Computed values

Q: What does MACE-MPA-0 (machine-learned potential) give for U3Si2C2 (I4/mmm, No. 139)?
A: The volume is 16.0 Å³/atom.